We ran PBEsol on Mg2HgZnSe4 (P4mm) (remark: without LO-TO splitting) and found that its highest phonon wavenumber at q = 0 (without LO–TO splitting) is 229 cm-1.